formula	symmetry	theory	energy above hull [meV/atom]	cohesive energy [eV/atom]	density [g/cm³]	formation energy with spin-orbit coupling [eV/atom]
K2HgNp3O12	C2/m, monoclinic	r²SCAN	58	5.16	6.12	-2.469